HSE06 run on Ba2CoNPt in P4/mmm finished: net magnetic moment = 0.00 μB/atom
rev-vdW-DF2 run on CrMn2Se4 in P-42m, in the unit cell of Cu2CrSe4 (remark: doubtful) finished: net magnetic moment = 0.46 μB/atom
PBEsol run on RhNi7 in Fm-3m, -2.4% biaxial strain in the (001) plane finished: net magnetic moment = 0.63 μB/atom
revTPSS run on Al4Fe2Mn in R-3m (remark: not the ground state) finished: net magnetic moment = 0.76 μB/atom
MS-PBEl run on BaCuFeLuO5 in P4mm (remark: not the ground state) finished: net magnetic moment = 0.54 μB/atom
PBEsol run on Fe2In3 in P-3m1, +2% isotropic strain within the (0001) plane finished: net magnetic moment = 0.89 μB/atom
OFR2 run on Cs2F6Re in P-3m1, +0.75% isotropic strain within the (0001) plane finished: net magnetic moment = 0.33 μB/atom
r2SCAN run on Pt2PuSi2 in P4/nmm, +1% isotropic strain within the (001) plane (remark: not the ground state) finished: net magnetic moment = 1.07 μB/atom
r2SCAN+SOC run on FeNiPt2 in P4/mmm, under +4.5% shear between [110] and [001] finished: net magnetic moment = 1.26 μB/atom
r2SCAN run on LaMnOTe2 in C2/m finished: net magnetic moment = 0.83 μB/atom
HSE06 run on Ag9NiTa2 in P4/mmm (remark: doubtful) finished: net magnetic moment = 0.41 μB/atom
PBEsol run on CuFeS3 in R-3 finished: net magnetic moment = 0.00 μB/atom
TASK run on CoPd5 in R32, -2% biaxial strain in the (0001) plane finished: net magnetic moment = 0.66 μB/atom
PBEsol run on Re2STa2Te7 in P3m1 finished: net magnetic moment = 0.05 μB/atom
BLYP run on CrV2NbN4 in C2/m finished: net magnetic moment = 0.34 μB/atom
TM run on GaMnNbRu in F-43m finished: net magnetic moment = 0.23 μB/atom